{"compound": "interstitial In in amorphous Al2O3", "system": "charge +2, Fermi level at mid-gap, mean over cells' lowest sites", "method": "r2SCAN+rVV10 on r2SCAN geometries", "remark": "not checked against measurements; a learned potential made the glass", "solution energy (against a free In atom) [eV]": -0.66}
{"compound": "trinickel silicide", "space_group": "Pm-3m", "system": "Cu substituting for Ni", "method": "DFT (r2SCAN)", "remark": "not checked against measurements", "solution energy (against bulk Cu and bulk Ni) [eV]": 0.41}